Calculated properties

| Compound | Symmetry | Case | Theory | Calculated band gap Eg [eV] |
|---|---|---|---|---|
| Al4 Co1 Cu1 Rh2 | No. 166 | - | HSE06 | 0.00 |
| Cs1 O4 P1 Rb2 | No. 121 | - | TASK | 6.48 |
| CuGaSi2O6 | R3 | - | HSE06 | 2.40 |
| Ag1 Ti4 | No. 166 | fixed AgAl4 cell | HSE06 | 0.00 |
| Ag2 Al1 In1 Sc4 | No. 166 | - | HSE06 | 0.00 |
| Ba1 Hg2 Sb2 Sr1 | No. 164 | - | r²SCAN | 0.00 |
| ScGeNO2 | Imma | on the lattice of ScTiNO2 | PBEsol0 | 2.67 |
| Be1 Rb1 Sb1 | No. 194 | - | RS-DDH | 1.32 |
| Ba1 Hf1 S3 | No. 148 | - | vdW-DF2 | 2.54 |
| chalcopyrite MgSnSb2 | - | - | r²SCAN | 0.73 |
| Co2 Fe1 Pb1 | No. 225 | - | HISS | 0.00 |
| Bi2 Se6 Sr3 | No. 166 | - | r2SCAN+rVV10 | 1.01 |
| Cs1 P1 Zn1 | No. 187 | uniaxially strained by -0.8% along [1-100] | r2SCAN0+SOC | 2.29 |
| InBi | P4/nmm | - | mBEEF | 0.00 |
| Br2 Cl4 S1 Tl2 | No. 139 | - | HSE06 | 2.51 |
| F6 Os1 Rb1 | No. 166 | - | HSE06 | 3.60 |